Calculated properties

At the r2SCAN+D4 level, CdRb2F2Cl2 (I4/mmm) shows a harmonic average of the effective mass of holes over crystal directions of 4.088 mₑ.
According to DFT-HSE06, Zn2HgCd3Se6 (Cm) has a harmonic average of the effective mass of holes over crystal directions of 0.246 mₑ and a mixing enthalpy with respect to P3m1 Hg2ZnSe3 and P3m1 Cd2ZnSe3 of 0.971 meV atom⁻¹.
At the DFT-PBEsol level, Cs5NaH4F2 (Cmmm) shows a harmonic average of the effective mass of holes over crystal directions of 0.785 mₑ, a shear modulus (VRH average) of 6.93 GPa, a Hill-averaged Young's modulus of 17.20 GPa, a maximum phonon frequency at Γ (simulation cell) of 700.0 cm-1, a Poisson's ratio from the Hill-averaged bulk and shear moduli of 0.240 and an isotropic aggregate V_P of 2.337 km s⁻¹.
At the TASK level, AlB4N3P2 (R3m) shows a harmonic average of the effective mass of holes over crystal directions of 0.340 mₑ.